{"compound": "Nb(110) (Im-3m) deposited on B6P(01-12) (R-3m)", "method": "r2SCAN+rVV10", "smallest cross-interface atomic separation [angstrom]": 2.27, "potential step due to the interface dipole [eV]": 0.260}